Calculated properties

When ordered Cd0.25Zn0.75Se in No. 115 (-0.75% biaxial strain in the (110) plane) is calculated with MS-PBEl, the volume is 25 Å³ per atom.
We ran optB88-vdW on zinc diphosphide in No. 194 and found that its ΔH_f is 0.1 eV per atom. Experimentally, ZnP2 (phase not stated) has a formation enthalpy of -101.7 kJ/mol (298 K, relative to white phosphorus).
When Ge2O in No. 164 is calculated with r2SCAN (remark: without LO-TO splitting), the top zone-centre optical mode is 231 cm-1.
We ran PBEsol on CoNi8 in No. 139 and found that its electronic DOS in a window of about ±0.2 eV centered on the Fermi energy is 1.360 states/eV per atom, its spin polarisation near the Fermi level is -75.64 %, its G_Hill is 114.4 GPa, its polycrystalline Young's modulus (Hill) is 295.1 GPa, its elastic tensor component C11 is 414.5 GPa and its elastic tensor component C12 is 98.75 GPa.
When ordered Cs0.25K0.25Rb0.5LiTe in No. 107 (+0.75% biaxial strain in the (001) plane) is calculated with r2SCAN, the static dielectric constant κ is 8.
When ordered ScIn0.5Ga0.5O3 in No. 164 (at 1.5 GPa) is calculated with r2SCAN (remark: without LO-TO splitting), the top zone-centre optical mode is 671 cm-1.
When Al2SnTe in No. 122 is calculated with mTASK, the orientationally averaged effective hole mass (harmonic average) is 0.433 m₀.
When Sc2Mn3RuSi4 in No. 21 is calculated with PBEsol (remark: doubtful: it relaxed to a cell whose proportions differ from the given one's by over 8%), the bulk elastic modulus is 157 GPa.
When Hf3TaC4 in I4/mmm is calculated with PBEsol, the bulk resistivity at room temperature is 14 μΩ·cm.
When WMoRu5Cu in No. 38 is calculated with r2SCAN, the λ is 0.380 and the 300 K electron mean free path is 5.309 nm.
We ran AM05 on NbRhBi in No. 216 and found that its net magnetization is 0.0 μB per atom.
When PbGe3Si6 in No. 44 is calculated with HSE06, the volume is 23 Å³ per atom.
We ran PBEsol on BaAl in No. 221 (remark: without LO-TO splitting) and found that its top zone-centre optical mode is 170 cm-1.
When Ga4PAs3 in P-4m2 is calculated with PET-OMAD-S (machine-learned potential), the bulk elastic modulus is 67 GPa.
When ordered Pb2CdS1.5Se1.5 in No. 12 is calculated with r2SCAN-L (remark: doubtful: it includes the strain energy of another functional's geometry), the ΔH_f is -0.7 eV per atom.
We ran PBEsol on CuIn2AsTe2 in No. 119 and found that its volume is 29 Å³ per atom.
When ordered Mg0.5Zn0.5O in No. 115 is calculated with LDA, the volume is 11 Å³ per atom.
When barium triselenide in No. 63 is calculated with PBEsol, the bulk elastic modulus is 21 GPa.
We ran HSE06 on NiCo2Pt in P4/mmm and found that its elastic tensor component C13 is 122.3 GPa, its elastic tensor component C33 is 258.7 GPa, its elastic tensor component C44 is 107.1 GPa, its largest on-site spin moment is 2.284 μ_B, its Poisson's ratio (Voigt–Reuss–Hill average) is 0.282 and its longitudinal wave speed c_L in a polycrystal is 4.692 km/s.
When CdZn3Se3Te in P3m1 (+0.75% uniaxial strain along [11-20]) is calculated with r2SCAN, the computed bandgap is 0.3 eV.
We ran PBEsol+DMFT on V3W2 in No. 166 and found that its largest long-lived d-shell local moment in the paramagnetic state is 0.217 μ_B, its maximum instantaneous local moment of a d shell is 1.849 μ_B and its quasiparticle mass enhancement is 1.198.
When Mg2TaN3 in No. 15 is calculated with r2SCAN, the volume is 12 Å³ per atom.
When Ag2HgCl2Br2 in C2 (+2.25% shear strain between [001] and [010]) is calculated with PBEsol, the wavenumber of the lowest-lying optical phonon at the Brillouin zone centre (negative if imaginary) is 20.58 cm-1.
When SrMgCu2 in No. 160 is calculated with r2SCAN, the volume is 23 Å³ per atom.
When Si3GeTe4I4 in P1 (-2.25% biaxial strain in the (010) plane) is calculated with r2SCAN+D3(BJ) (remark: without LO-TO splitting), the top zone-centre optical mode is 489 cm-1.
We ran PBEsol on RbAuTeSe2 in C2/c and found that its bulk elastic modulus is 19 GPa.
When ordered Sr0.5Ca1.5Ga in No. 99 is calculated with r2SCAN, the intraband plasma frequency ω_p (isotropic average) is 3.992 eV, the ab-plane unscreened plasma frequency is 4.261 eV, the ħω_p,c is 3.391 eV, the orientation-averaged ρλ product is 18.98 10⁻¹⁶ Ω m², the ρλ figure of merit for basal-plane transport is 17.41 10⁻¹⁶ Ω m² and the product of resistivity and electron mean free path along the c direction is 23.16 10⁻¹⁶ Ω m².
We ran PBEsol on ordered Mg0.5Zn0.5Y2ScN in No. 139 and found that its isotropic aggregate V_S is 3.611 km/s and its elastic-constant Debye temperature T_D is 436.8 K.
We ran HSE12+SOC on PtAu2 in No. 139 and found that its electronic DOS in a window of about ±0.2 eV centered on the Fermi energy is 0.306 states/eV per atom and its mean magnitude of the group velocity on the Fermi surface is 10.94 10⁵ m/s.
We ran r2SCAN on Zr3Bi in P63/mmc and found that its mass density is 8.720 g/cm³, its mean nearest-neighbor separation is 3.132 Å, its cell parameter a is 6.345 Å, its c is 5.273 Å and its average distance from the Bi site to its 12 nearest neighbors is 3.200 Å.
We ran PET-MAD-S 1.6+D3(BJ) (machine-learned potential) on ordered CaZn0.25Hg0.75As in No. 1 and found that its volume is 24 Å³ per atom.
When CuAgGeS2Te in No. 8 (+3% biaxial strain in the (010) plane, other dimensions held) is calculated with PBEsol (remark: without LO-TO splitting), the top zone-centre optical mode is 336 cm-1.